formula & symmetry & functional & density of states within about 0.4 eV of the Fermi level [states/eV per atom] \\
\hline
Ti₂RhPtGa₂ & P6̄m2, #187 & PBEsol & 0.604 \\